Simulation summary

When LaYC4 [Cmmm] is calculated with RPA@r2SCAN, the ΔH_mix relative to YC2 (I4/mmm) and LaC2 (I4/mmm) is 50.37 meV atom⁻¹.